DFT results

transition-state theory on optB88-vdW//r²SCAN+rVV10 gives H2O adsorbed on a full inhibitor layer of bis(dimethylamino)dimethylsilane (bound by SiMe2(NMe2)2 + H* → SiC4H12N* + C2H7N; 2.1 per nm²) on non-crystalline SiO₂ with 4.1 surface OH groups per square nanometer (A = 1.45 nm² per cell) (remark: r2SCAN+rVV10 missed its lab check on layers' densities and losses; one patch of a glass that a learned potential made; the slab has a lower form) an Arrhenius desorption activation energy of the intact molecule at 250 °C of 0.60 eV, a base-10 logarithm of the rate constant for desorption of the intact molecule in s⁻¹ at 150 °C of 9.9, a base-10 logarithm of the rate constant for desorption of the intact molecule in s⁻¹ at 250 °C of 11.3, a base-10 logarithm of the rate constant for desorption of the intact molecule in s⁻¹ at 350 °C of 12.2 and a base-10 logarithm of the rate constant for desorption of the intact molecule in s⁻¹ at 450 °C of 12.9. transition-state theory on rev-vdW-DF2//r²SCAN+rVV10 gives Mo(CO)6 adsorbed on a full inhibitor layer of 1,2,4-triazole (bound by triazole → C2H3N3*; 2.7 per nm²), less one molecule per cell, on clean W(110) surface (A = 1.48 nm² per cell) (remark: not checked against measurements; with estimated vibrations) an Arrhenius desorption activation energy of the intact molecule at 250 °C of 4.55 eV, a base-10 logarithm of the rate constant for desorption of the intact molecule in s⁻¹ at 150 °C of -34.8, a base-10 logarithm of the rate constant for desorption of the intact molecule in s⁻¹ at 250 °C of -24.4 and a base-10 logarithm of the rate constant for desorption of the intact molecule in s⁻¹ at 350 °C of -17.3. transition-state theory on optB88-vdW//r²SCAN+rVV10 predicts that tetrakis(dimethylamido)hafnium adsorbed on a full inhibitor layer of aniline (bound by aniline → C6H6N* + ½ H2; 1.9 per nm²), less one molecule per cell, on clean Ru(0001) surface (A = 1.57 nm² per cell) (remark: not checked against measurements; with estimated vibrations) has an Arrhenius desorption activation energy of the intact molecule at 250 °C of 2.44 eV, a base-10 logarithm of the rate constant for desorption of the intact molecule in s⁻¹ at 150 °C of -5.5, a base-10 logarithm of the rate constant for desorption of the intact molecule in s⁻¹ at 250 °C of 0.1 and a base-10 logarithm of the rate constant for desorption of the intact molecule in s⁻¹ at 350 °C of 3.8. transition-state theory on r²SCAN+rVV10 gives HfCl4 adsorbed on a full inhibitor layer of (dimethylamino)trimethylsilane (bound by SiMe3(NMe2) + H* → SiC3H9* + C2H7N; 2.5 per nm²), less one molecule per cell, on disordered RuO₂ on Ru(0001) with an OH density of 3.8 nm⁻² (ruthenium native-oxide model) (A = 1.57 nm² per cell) (remark: not checked against measurements; one patch of a glass that a learned potential made; with estimated vibrations) an Arrhenius desorption activation energy of the intact molecule at 250 °C of 2.40 eV, a log10(A_des / s⁻¹) for molecular desorption at 250 °C of 18.7, a base-10 logarithm of the rate constant for desorption of the intact molecule in s⁻¹ at 150 °C of -9.9, a base-10 logarithm of the rate constant for desorption of the intact molecule in s⁻¹ at 250 °C of -4.4 and a base-10 logarithm of the rate constant for desorption of the intact molecule in s⁻¹ at 350 °C of -0.7. transition-state theory on rev-vdW-DF2//r²SCAN+rVV10 gives TiCl4 adsorbed on a full inhibitor layer of acetic acid (bound by AcOH + NH2* → C2H3O2* + NH3; 4.3 per nm²) on amorphous Si3N4 with 4.3 NH2 and 4.3 NH per nm² (1.16 nm² cell) (remark: not checked against measurements; one patch of a glass that a learned potential made; the slab has a lower form; with estimated vibrations) an Arrhenius desorption activation energy of the intact molecule at 250 °C of 0.81 eV, a base-10 logarithm of the rate constant for desorption of the intact molecule in s⁻¹ at 150 °C of 7.9, a base-10 logarithm of the rate constant for desorption of the intact molecule in s⁻¹ at 250 °C of 9.8 and a base-10 logarithm of the rate constant for desorption of the intact molecule in s⁻¹ at 350 °C of 11.0. transition-state theory on optB88-vdW//r²SCAN+rVV10 gives trichloro(cyclopentadienyl)hafnium adsorbed on clean Cu(111) surface (A = 0.88 nm² per cell) (remark: not checked against measurements) an Arrhenius desorption activation energy of the intact molecule at 250 °C of 0.63 eV, a base-10 logarithm of the rate constant for desorption of the intact molecule in s⁻¹ at 150 °C of 10.2, a base-10 logarithm of the rate constant for desorption of the intact molecule in s⁻¹ at 250 °C of 11.7 and a base-10 logarithm of the rate constant for desorption of the intact molecule in s⁻¹ at 350 °C of 12.6. transition-state theory on rev-vdW-DF2//r²SCAN+rVV10 predicts that tetrakis(dimethylamido)molybdenum adsorbed on Co native oxide surface model: wurtzite CoO(0001), 5.7 OH/nm², all bridging (A = 1.40 nm² per cell) (remark: not checked against measurements; an electron probably moves on adsorption; includes a rearrangement of the surface; its electronic state is in doubt; this method nearly closes the oxide's gap) has an Arrhenius desorption activation energy of the intact molecule at 250 °C of 1.98 eV, a base-10 logarithm of the rate constant for desorption of the intact molecule in s⁻¹ at 150 °C of -2.7, a base-10 logarithm of the rate constant for desorption of the intact molecule in s⁻¹ at 250 °C of 1.9, a base-10 logarithm of the rate constant for desorption of the intact molecule in s⁻¹ at 350 °C of 4.9 and a base-10 logarithm of the rate constant for desorption of the intact molecule in s⁻¹ at 450 °C of 7.1. transition-state theory on rev-vdW-DF2//r²SCAN+rVV10 gives Mo(C6H6)2 adsorbed on a full inhibitor layer of acetic acid (bound by AcOH → C2H3O* + O* + ½ H2; 3.9 per nm²), less one molecule per cell, on clean Mo(110) surface (A = 1.54 nm² per cell) (remark: not checked against measurements; a structure isn't fully relaxed; with estimated vibrations) an Arrhenius desorption activation energy of the intact molecule at 250 °C of 0.88 eV, a base-10 logarithm of the rate constant for desorption of the intact molecule in s⁻¹ at 150 °C of 5.9, a base-10 logarithm of the rate constant for desorption of the intact molecule in s⁻¹ at 250 °C of 8.0 and a base-10 logarithm of the rate constant for desorption of the intact molecule in s⁻¹ at 350 °C of 9.3. transition-state theory on HSE06-D3(BJ)//r²SCAN+rVV10 gives (dimethylamino)trimethylsilane adsorbed on clean a-Al₂O₃ surface (A = 1.11 nm² per cell) (remark: not checked against measurements; one patch of a glass that a learned potential made) an Arrhenius desorption activation energy of the intact molecule at 250 °C of 1.84 eV, a base-10 logarithm of the rate constant for desorption of the intact molecule in s⁻¹ at 150 °C of -2.8, a base-10 logarithm of the rate constant for desorption of the intact molecule in s⁻¹ at 250 °C of 1.4, a base-10 logarithm of the rate constant for desorption of the intact molecule in s⁻¹ at 350 °C of 4.3 and a base-10 logarithm of the rate constant for desorption of the intact molecule in s⁻¹ at 450 °C of 6.3. transition-state theory on HSE06-D3(BJ)//r²SCAN+rVV10 predicts that Hf(NO3)4 adsorbed on non-crystalline HfO₂ with 6.7 surface OH groups per square nanometer (A = 1.19 nm² per cell) (remark: not checked against measurements; a lower, reacted state exists; one patch of a glass that a learned potential made) has an Arrhenius desorption activation energy of the intact molecule at 250 °C of 2.36 eV, a base-10 logarithm of the rate constant for desorption of the intact molecule in s⁻¹ at 150 °C of -7.5, a base-10 logarithm of the rate constant for desorption of the intact molecule in s⁻¹ at 250 °C of -2.1, a base-10 logarithm of the rate constant for desorption of the intact molecule in s⁻¹ at 350 °C of 1.5 and a base-10 logarithm of the rate constant for desorption of the intact molecule in s⁻¹ at 450 °C of 4.2. transition-state theory on rev-vdW-DF2//r²SCAN+rVV10 predicts that bis(cyclopentadienyl)ruthenium adsorbed on a full inhibitor layer of bis(dimethylamino)dimethylsilane (bound by SiMe2(NMe2)2 → SiC4H12N* + C2H6N*; 1.1 per nm²), less one molecule per cell, on bare TiN(100) surface (A = 1.78 nm² per cell) (remark: not checked against measurements; with estimated vibrations) has an Arrhenius desorption activation energy of the intact molecule at 250 °C of 0.58 eV, a base-10 logarithm of the rate constant for desorption of the intact molecule in s⁻¹ at 150 °C of 9.4, a base-10 logarithm of the rate constant for desorption of the intact molecule in s⁻¹ at 250 °C of 10.7 and a base-10 logarithm of the rate constant for desorption of the intact molecule in s⁻¹ at 350 °C of 11.6. transition-state theory on HSE06-D3(BJ)//r²SCAN+rVV10 gives bis(ethylcyclopentadienyl)ruthenium adsorbed on a full inhibitor layer of butylphosphonic acid (bound by BuPO3H2 + OH* → PC4H10O3* + H2O; 3.4 per nm²) on non-crystalline TiO₂ with 4.1 surface OH groups per square nanometer (A = 1.46 nm² per cell) (remark: not checked against measurements; one patch of a glass that a learned potential made; with estimated vibrations) an Arrhenius desorption activation energy of the intact molecule at 250 °C of 0.80 eV, a base-10 logarithm of the rate constant for desorption of the intact molecule in s⁻¹ at 150 °C of 8.7, a base-10 logarithm of the rate constant for desorption of the intact molecule in s⁻¹ at 250 °C of 10.6 and a base-10 logarithm of the rate constant for desorption of the intact molecule in s⁻¹ at 350 °C of 11.8. transition-state theory on rev-vdW-DF2//r²SCAN+rVV10 gives aniline adsorbed on clean Rh(111) surface (A = 0.99 nm² per cell) (remark: this method missed its lab check on desorption; its electronic state is in doubt; r2SCAN+rVV10's magnetism here may be an artefact) an Arrhenius desorption activation energy of the intact molecule at 250 °C of 2.82 eV, a base-10 logarithm of the rate constant for desorption of the intact molecule in s⁻¹ at 150 °C of -13.8, a base-10 logarithm of the rate constant for desorption of the intact molecule in s⁻¹ at 250 °C of -7.4, a base-10 logarithm of the rate constant for desorption of the intact molecule in s⁻¹ at 350 °C of -3.0 and a base-10 logarithm of the rate constant for desorption of the intact molecule in s⁻¹ at 450 °C of 0.1.